Simulation summary

ordered Sr0.5Ca0.5LaIn2 in R-3m, gallium substituting for indium (14-fold site), 1/16 substitution
functional: r2SCAN+SOC
density of states within about 0.4 eV of the Fermi level: 0.614 states/eV per atom

HgLiRbKF6 in F-43m
functional: DFT-LDA
density of states within about 0.4 eV of the Fermi level: 0.452 states/eV per atom
shear modulus (Hill average): 26.51 GPa
Young's modulus (Hill average): 69.54 GPa
highest zone-centre vibration of the computed cell: 477.6 cm⁻¹
Poisson's ratio (Hill average): 0.312
longitudinal speed of sound in a polycrystal: 4.250 km/s

LaYCo2 in C2
functional: r2SCAN meta-GGA
density of states within about 0.4 eV of the Fermi level: 1.120 states/eV per atom

Ni9CeMg2 in R-3m
functional: GGA-PBEsol
density of states within about 0.4 eV of the Fermi level: 1.159 states/eV per atom
spin polarisation near the Fermi level: -11.47 %
largest spin moment on one atom: 0.174 μB

HfTi4NbN6 in Pm
functional: r2SCAN+SOC
density of states within about 0.4 eV of the Fermi level: 0.393 states/eV per atom

CuMoTi2 in Fm-3m
functional: GGA-PBEsol
density of states within about 0.4 eV of the Fermi level: 0.808 states/eV per atom

D019 Co3W in P63/mmc, silver substituting for tungsten, 1/6 substitution
functional: HSE06 hybrid DFT
remark: doubtful: the cell isn't fully relaxed
density of states within about 0.4 eV of the Fermi level: 0.420 states/eV per atom
spin polarisation near the Fermi level: 5.44 %
net spin moment of the cell: 35.41 μB
largest spin moment on one atom: 2.111 μB

Fe3LaGe2 in P63/mmc, neutral lanthanum on the iron site (7-fold site), supercell of 36 atoms
functional: GGA-PBEsol
density of states within about 0.4 eV of the Fermi level: 0.789 states/eV per atom
spin polarisation near the Fermi level: -11.00 %
largest spin moment on one atom: 2.473 μB

SnNbS2Se2 in P-3m1
functional: HSE06+D3(BJ)
density of states within about 0.4 eV of the Fermi level: 0.252 states/eV per atom

NbSc2Si2 in P4/mbm, hafnium substituting for scandium, 1/12 substitution
functional: DFT-LDA
density of states within about 0.4 eV of the Fermi level: 0.806 states/eV per atom

Zr5Ti3N8 in P4/mmm, Nb substituting for Zr (site 3 of 3), 10% Nb
functional: DFT-LDA
density of states within about 0.4 eV of the Fermi level: 0.401 states/eV per atom

NiAs-type SnAu, scandium substituting for gold, 1/16 substitution
functional: r2SCAN meta-GGA
density of states within about 0.4 eV of the Fermi level: 0.365 states/eV per atom